Calculated properties

Q: What does r2SCAN give for non-crystalline Ca-Zr-Co (22 at.% Zr and 8 at.% Co, balance Ca) (remark: a learned potential made the glass)?
A: The ρ is 2.443 g cm⁻³, the average coordination number is 12.1, the mean nearest-neighbour bond distance is 3.650 Å and the E_form is 0.131 eV atom⁻¹.